DFT results

LiTi2O4 [R-3m, rhombohedral], element: Li by derived from the filling of voids (a learned potential's choice of filling) → capacity on filling it with Li 154 mAh/g